{"formula": "hcp Hf", "sg": "P63/mmc", "xc": "DFT-PBE", "resistivity times mean free path, ρλ (in the basal plane) [10⁻¹⁶ Ω m²]": 15.08, "resistivity times mean free path, ρλ (along c) [10⁻¹⁶ Ω m²]": 11.33}
{"formula": "hcp Cd", "xc": "PW91", "remark": "doubtful: the k-mesh, or the interpolation on it, may be too coarse", "resistivity times mean free path, ρλ (in the basal plane) [10⁻¹⁶ Ω m²]": 11.27, "resistivity times mean free path, ρλ (along c) [10⁻¹⁶ Ω m²]": 9.185}
{"formula": "AgCu2Sb", "sg": "P-6m2", "xc": "DFT-r2SCAN", "resistivity times mean free path, ρλ (in the basal plane) [10⁻¹⁶ Ω m²]": 8.803, "resistivity times mean free path, ρλ (along c) [10⁻¹⁶ Ω m²]": 7.888}
{"formula": "NiCuAl", "sg": "I4mm", "xc": "LAK", "resistivity times mean free path, ρλ (in the basal plane) [10⁻¹⁶ Ω m²]": 7.193, "resistivity times mean free path, ρλ (along c) [10⁻¹⁶ Ω m²]": 7.741}
{"formula": "Pd", "sg": "Fm-3m", "case": "+2.4% uniaxial strain along [001], other dimensions held", "xc": "DFT-PBE", "resistivity times mean free path, ρλ (in the basal plane) [10⁻¹⁶ Ω m²]": 4.417, "resistivity times mean free path, ρλ (along c) [10⁻¹⁶ Ω m²]": 4.379, "energy relative to the unstrained cell [meV/atom]": 5.988, "uniaxial stress, positive in tension [GPa]": 4.567}
{"formula": "beta′-CuZn", "case": "ε_biax = +2% in the (111) plane", "xc": "DFT-PBEsol", "resistivity times mean free path, ρλ (in the basal plane) [10⁻¹⁶ Ω m²]": 7.146, "resistivity times mean free path, ρλ (along c) [10⁻¹⁶ Ω m²]": 7.044, "energy relative to the unstrained cell [meV/atom]": 7.856, "mean in-plane stress, positive in tension [GPa]": 5.302}
{"formula": "AlB2-type LuB2", "sg": "P6/mmm", "xc": "DFT-PBE", "resistivity times mean free path, ρλ (in the basal plane) [10⁻¹⁶ Ω m²]": 9.953, "resistivity times mean free path, ρλ (along c) [10⁻¹⁶ Ω m²]": 11.96}
{"formula": "TiAgAl2", "sg": "P4/mmm", "xc": "DFT-PBE", "resistivity times mean free path, ρλ (in the basal plane) [10⁻¹⁶ Ω m²]": 18.11, "resistivity times mean free path, ρλ (along c) [10⁻¹⁶ Ω m²]": 10.25}
{"formula": "NbTaMo", "sg": "I4mm", "case": "lattice fixed to that of NbWMo", "xc": "DFT-PBEsol", "resistivity times mean free path, ρλ (in the basal plane) [10⁻¹⁶ Ω m²]": 5.351, "resistivity times mean free path, ρλ (along c) [10⁻¹⁶ Ω m²]": 7.606}
{"formula": "Au", "sg": "I4/mmm", "xc": "DFT-PBEsol", "resistivity times mean free path, ρλ (in the basal plane) [10⁻¹⁶ Ω m²]": 8.350, "resistivity times mean free path, ρλ (along c) [10⁻¹⁶ Ω m²]": 8.504}
{"formula": "9R Li", "sg": "R-3m", "xc": "DFT-PBEsol", "resistivity times mean free path, ρλ (in the basal plane) [10⁻¹⁶ Ω m²]": 9.543, "resistivity times mean free path, ρλ (along c) [10⁻¹⁶ Ω m²]": 9.745}
{"formula": "D022 TiAl3", "sg": "I4/mmm", "case": "+1.6% uniaxial strain along [001], other dimensions held", "xc": "DFT-PBEsol", "resistivity times mean free path, ρλ (in the basal plane) [10⁻¹⁶ Ω m²]": 14.03, "resistivity times mean free path, ρλ (along c) [10⁻¹⁶ Ω m²]": 15.71, "energy relative to the unstrained cell [meV/atom]": 2.715, "uniaxial stress, positive in tension [GPa]": 3.582}
{"formula": "alpha-YC2", "case": "ε_[001] = -3%, uniaxial", "xc": "DFT-r2SCAN", "resistivity times mean free path, ρλ (in the basal plane) [10⁻¹⁶ Ω m²]": 12.65, "resistivity times mean free path, ρλ (along c) [10⁻¹⁶ Ω m²]": 7.585, "energy relative to the unstrained cell [meV/atom]": 21.04, "uniaxial stress, positive in tension [GPa]": -17.25}
{"formula": "Pt", "case": "ε_biax = +3% in the (001) plane", "xc": "DFT-r2SCAN", "resistivity times mean free path, ρλ (in the basal plane) [10⁻¹⁶ Ω m²]": 3.809, "resistivity times mean free path, ρλ (along c) [10⁻¹⁶ Ω m²]": 3.737, "energy relative to the unstrained cell [meV/atom]": 12.82, "mean in-plane stress, positive in tension [GPa]": 4.145}
{"formula": "B2 ScRu", "sg": "Pm-3m", "case": "ε_biax = -0.5% in the (001) plane", "xc": "DFT-r2SCAN", "resistivity times mean free path, ρλ (in the basal plane) [10⁻¹⁶ Ω m²]": 6.627, "resistivity times mean free path, ρλ (along c) [10⁻¹⁶ Ω m²]": 6.618, "energy relative to the unstrained cell [meV/atom]": 0.666, "mean in-plane stress, positive in tension [GPa]": -1.372}
{"formula": "LaPd2", "sg": "P6/mmm", "xc": "DFT-PBEsol", "resistivity times mean free path, ρλ (in the basal plane) [10⁻¹⁶ Ω m²]": 12.95, "resistivity times mean free path, ρλ (along c) [10⁻¹⁶ Ω m²]": 25.09}
{"formula": "PtAu", "sg": "R-3m", "xc": "DFT-PBEsol", "resistivity times mean free path, ρλ (in the basal plane) [10⁻¹⁶ Ω m²]": 7.183, "resistivity times mean free path, ρλ (along c) [10⁻¹⁶ Ω m²]": 10.82}
{"formula": "Ir", "case": "ε_biax = -1.5% in the (001) plane", "xc": "DFT (LDA)", "resistivity times mean free path, ρλ (in the basal plane) [10⁻¹⁶ Ω m²]": 3.688, "resistivity times mean free path, ρλ (along c) [10⁻¹⁶ Ω m²]": 3.398, "energy relative to the unstrained cell [meV/atom]": 14.47, "mean in-plane stress, positive in tension [GPa]": -11.37}
{"formula": "TiRhIrAl", "sg": "P4mm", "case": "lattice fixed to that of TiRhCoAl", "xc": "DFT-PBEsol", "resistivity times mean free path, ρλ (in the basal plane) [10⁻¹⁶ Ω m²]": 7.565, "resistivity times mean free path, ρλ (along c) [10⁻¹⁶ Ω m²]": 33.15}
{"formula": "NiAs-type PdTe", "xc": "DFT-r2SCAN", "resistivity times mean free path, ρλ (in the basal plane) [10⁻¹⁶ Ω m²]": 13.40, "resistivity times mean free path, ρλ (along c) [10⁻¹⁶ Ω m²]": 7.076}
{"formula": "NiAs-type SnCu", "case": "+2% strain along the [0001] axis, no transverse cell relaxation", "xc": "DFT-PBEsol", "resistivity times mean free path, ρλ (in the basal plane) [10⁻¹⁶ Ω m²]": 8.580, "resistivity times mean free path, ρλ (along c) [10⁻¹⁶ Ω m²]": 10.27, "energy relative to the unstrained cell [meV/atom]": 3.583, "uniaxial stress, positive in tension [GPa]": 3.051}
{"formula": "Na", "sg": "P63/mmc", "xc": "DFT-r2SCAN", "resistivity times mean free path, ρλ (in the basal plane) [10⁻¹⁶ Ω m²]": 14.25, "resistivity times mean free path, ρλ (along c) [10⁻¹⁶ Ω m²]": 14.28, "energy relative to the bcc structure [meV/atom]": -0.31}
{"formula": "Ta2RuN3", "sg": "P-62m", "xc": "DFT-PBEsol", "resistivity times mean free path, ρλ (in the basal plane) [10⁻¹⁶ Ω m²]": 19.50, "resistivity times mean free path, ρλ (along c) [10⁻¹⁶ Ω m²]": 9.786, "Poisson's ratio (Hill average)": 0.364, "longitudinal speed of sound in a polycrystal [km/s]": 6.035, "transverse speed of sound in a polycrystal [km/s]": 2.787, "elastic Debye temperature [K]": 422.0}
{"formula": "AgCuSb2", "sg": "P-3m1", "xc": "DFT-r2SCAN", "resistivity times mean free path, ρλ (in the basal plane) [10⁻¹⁶ Ω m²]": 10.36}